## glassy InGaZnO₄, Ga atom (bonded to 4 O; 3.94 Å from the defect) at interstitial H (charge +1; as a hydroxyl; nearest metals Zn at 2.4 Å, In at 2.7 Å, In at 2.9 Å, Zn at 2.9 Å and In at 2.9 Å)
r2SCAN results
remark: such values missed their lab check; a learned potential made the glass; includes a lasting rearrangement of the glass
⁷¹Ga quadrupolar coupling constant C_Q: 11.7 MHz
asymmetry parameter of the nuclear quadrupole interaction: 0.43

## a-In–Ga–Zn–O with cation ratio In:Ga:Zn = 2:1:1, Ga atom (bonded to 4 O; 3.41 Å from the defect) at an O vacancy (charge 0; the missing O was bonded to 2 In and 2 Zn; nearest metals Zn at 1.6 Å, Zn at 1.9 Å, In at 2.1 Å, In at 2.5 Å and Ga at 3.4 Å)
r2SCAN results
remark: such values missed their lab check; a learned potential made the glass
⁷¹Ga quadrupolar coupling constant C_Q: -16.0 MHz
asymmetry parameter of the nuclear quadrupole interaction: 0.86